Calculated properties

* Zr6Pd7Sn10 [C222, No. 21]: r²SCAN calculated density 8.15 g/cm3, energy relative to competing phases 27 meV per atom, cohesive energy 4.84 eV per atom, Fermi-level density of states 0.08 per eV per atom
* Hg3Zn2Be5Te10 [C222, No. 21]: r²SCAN calculated density 6.30 g/cm3, energy relative to competing phases 23 meV per atom, cohesive energy 2.68 eV per atom
* Hg2TaF6 [P-31c, No. 163]: r2SCAN+rVV10 calculated density 7.97 g/cm3, energy relative to competing phases 20 meV per atom, cohesive energy 4.35 eV per atom, Fermi-level density of states 0.06 per eV per atom
* Sr2Nb2O7 [P41212]: r2SCAN+rVV10 calculated density 5.23 g/cm3, cohesive energy 6.58 eV per atom [experimental value: Sr2Nb2O7 (Cmc21): density 5.1 g/cm³ (X-ray density)]
* Ir16ZnAl15 [Fm-3m, No. 225]: r²SCAN calculated density 13.73 g/cm3, energy relative to competing phases -3 meV per atom, cohesive energy 6.30 eV per atom, Fermi-level density of states 0.16 per eV per atom
* AgNb2O6 [P2_1/c, No. 14]: r²SCAN calculated density 5.73 g/cm3, energy relative to competing phases 30 meV per atom, cohesive energy 5.90 eV per atom
* CuOsO4 [Cmmm]: r²SCAN calculated density 8.48 g/cm3, energy relative to competing phases -2 meV per atom, cohesive energy 4.88 eV per atom
* SrCaHo2Sb2Se2 [I4/mmm]: r²SCAN calculated density 6.15 g/cm3, energy relative to competing phases 86 meV per atom, Fermi-level density of states 0.01 per eV per atom
* CrAl2C2 [C2, No. 5]: r²SCAN calculated density 3.76 g/cm3, energy relative to competing phases 268 meV per atom, cohesive energy 5.08 eV per atom, Fermi-level density of states 0.10 per eV per atom
* TlZn8Co15S32 [R-3m, No. 166]: r²SCAN calculated density 4.86 g/cm3, energy relative to competing phases 33 meV per atom, cohesive energy 3.81 eV per atom
* NiSe2O7 [P-1, No. 2]: r2SCAN+U+rVV10 calculated density 4.02 g/cm3, energy relative to competing phases 44 meV per atom
* Hf4Pb2C3 [P-6m2]: r²SCAN calculated density 12.64 g/cm3, energy relative to competing phases 22 meV per atom, cohesive energy 6.80 eV per atom, Fermi-level density of states 0.24 per eV per atom
* Ti2TaNbC4 [P2/c, No. 13]: r²SCAN calculated density 8.12 g/cm3, energy relative to competing phases -1 meV per atom, cohesive energy 7.65 eV per atom, Fermi-level density of states 0.29 per eV per atom
* Li3Zn4NbS8 [P2, No. 3]: r²SCAN calculated density 3.20 g/cm3, energy relative to competing phases 88 meV per atom, cohesive energy 3.62 eV per atom
* NiHf3S6 [I4_1/amd, No. 141]: r²SCAN calculated density 6.49 g/cm3, energy relative to competing phases 57 meV per atom, cohesive energy 5.71 eV per atom, Fermi-level density of states 0.18 per eV per atom
* AcSe [Fm-3m, No. 225]: r2SCAN+rVV10 calculated density 8.17 g/cm3, cohesive energy 5.44 eV per atom, Fermi-level density of states 0.567 per eV per atom
* Pr2SiO4Te [Pbcm, No. 57]: r²SCAN calculated density 6.34 g/cm3, energy relative to competing phases -38 meV per atom [experimental value: Pr2SiO4Te (β, monoclinic): density 5.981 g/cm³ (single crystal, calculated from X-ray cell)]
* Bi7Se11 [R-3m, No. 166]: r2SCAN+rVV10 calculated density 7.40 g/cm3, energy relative to competing phases 40 meV per atom, cohesive energy 3.03 eV per atom, Fermi-level density of states 0.25 per eV per atom
* LaSiTe3 [R-3, No. 148]: r²SCAN calculated density 4.81 g/cm3, energy relative to competing phases 74 meV per atom, cohesive energy 4.03 eV per atom
* AuAlO2 [R-3m]: r²SCAN calculated density 9.56 g/cm3, energy relative to competing phases 12 meV per atom, cohesive energy 5.24 eV per atom
* CsSc2S3 [P-3m1]: DFT-LDA calculated density 4.16 g/cm3, energy relative to competing phases 3 meV per atom, Fermi-level density of states 0.28 per eV per atom
* Hf6SbN2 [C222_1, No. 20]: r²SCAN calculated density 12.89 g/cm3, cohesive energy 6.65 eV per atom, Fermi-level density of states 0.293 per eV per atom
* Ti2Sn2N [R-3m, No. 166]: r²SCAN calculated density 6.96 g/cm3, cohesive energy 4.93 eV per atom, Fermi-level density of states 0.675 per eV per atom
* CsZr12Ge12Sb8Te4 [I4/mmm, No. 139]: r2SCAN+rVV10 calculated density 7.27 g/cm3, energy relative to competing phases 10 meV per atom, cohesive energy 4.93 eV per atom, Fermi-level density of states 0.29 per eV per atom